formula  system  method  remark  result
the reaction 8 Mo(s) + Zn(C2H5)2(g) → 4 Mo2C(s) + Zn(s) + 5 H2(g)  -  optB88-vdW//rev-vdW-DF2  this method missed its lab check, putting depositions too far uphill  electronic energy of reaction -1.65 eV; Gibbs reaction energy at 200 °C, all gases at 1 bar each -4.67 eV; Gibbs reaction energy at 300 °C, all gases at 1 bar each -5.07 eV; Gibbs reaction energy at 400 °C, all gases at 1 bar each -5.50 eV
reaction W((CH3)3CN)* → W(CH3C(CH2)(CH3)N)* + H* on W(110)  -  optB88-vdW//rev-vdW-DF2  the same calculation in rev-vdW-DF2 missed its lab check; a bond is so stretched that an adsorbate may be little more than its pieces; a ligand is bound by another atom than usual; the barrier may be far too high, as the path may not begin at the reactant's lowest pose  forward barrier E$_{a}$,fwd, referenced to the adsorbed reactant 1.35 eV
amorphous oxide of In and Ga in the atomic ratio 3:1  Ga atom (bonded to 4 O; 2.90 Å from the defect) at an O vacancy holding one H (charge -1; as H on metal; the missing O was bonded to 1 In and 2 Ga; nearest metals Ga at 1.8 Å, In at 2.0 Å, Ga at 2.7 Å, Ga at 3.0 Å and Ga at 3.5 Å)  r2SCAN meta-GGA  not checked against measurements; a learned potential made the glass; it may ionize in a larger cell; metals trap two of the electrons, and in HSE06 such forms are almost never as stable as charge +1; without the cell's charged background, about 0.2 eV higher per unit of positive charge; with the core hole its sign may differ  initial-state Ga 1s core-level binding energy shift relative to the Ga average in the defect-free film -0.58 eV; Ga 1s binding energy shift in the initial-state approximation, relative to the same atom without the defect -0.37 eV
adsorbate-free Ir(111)  reaction SiH3* → SiH2* + H* (further dissociation; following SiH4 → SiH3* + H*; the grafted Si is bonded to three Ir of the surface), surface supercell of 1.02 nm²  r²SCAN+rVV10  a ligand had already left the adsorbed group, unlike in the equation; the starting fragment isn't quite the equation's  change in zero-point energy on reaction -0.05 eV
aqueous conversion of [Bi(HO2)(OH)(H2O)3]⁺ (roughly square pyramidal, singlet, ligand bound by 1 O, protonated at O) to [Bi(HO2)(OH)(H2O)4]⁺ (octahedral, singlet, ligand bound by 1 O, protonated at O)  balanced by liquid water; ligand, in any protonation state: peroxide  ωB97M-V/SMD//B3LYP-D4 with no outer waters  not checked against measurements  Gibbs energy change under standard-state conditions at 25 °C 15.7 kJ mol⁻¹
InP (indium monophosphide)  Ta$_\text{In}$ center, neutral defect with 2 unpaired electrons, concentration 1 × 10²⁰ cm⁻³, T = 300 K, RTA  PBEsol (partly with r²SCAN force constants) + T-matrix and Boltzmann transport  the same calculation in r2SCAN missed its lab check; leaves out scattering by the defect's spin or reorientation; from a small supercell, whose images affect the defect strongly  frequency below which phonons contribute 50% of κ$_{L}$ 1.3 THz; phonon mean free path ℓ at which the normalised accumulated κ is 50% 380 nm
the fcc Rh(111) / about 10 Å of melt-quenched TaN / fcc Rh(111) junction  the lowest in energy of 3 small samples, listed from the bottom up, close-packed rows parallel, the two leads twinned  LAK + Landauer transport  the same calculation in r2SCAN missed its lab check on sharp joins of pure metals; a learned potential made the glass; the film is partly ordered  areal resistance 6.91 fΩ m²; average reflection probability R 93.9 %; specific Landauer conductance (per unit area) 0.1360 ×10¹⁵ S/m²
fcc Rh(111) slab with one Si adsorbate atom per surface supercell  surface cell area 100 Å²  r2SCAN meta-GGA  -  mean Rh-Si nearest-neighbour distance for bonds between added atoms and the substrate 2.28 Å